Simulation summary

Formula; Symmetry; System; Theory; Result
Ba₂In₄SnZn₃; P-4m2; -; optPBE-vdW; density of states within about 0.4 eV of the Fermi energy 0.383 states/eV per atom
Cd₂MgSe₃; Imm2; (010) surface, film thickness 6.4 Å; DFT (r2SCAN); computed lowest direct bandgap 2.312 eV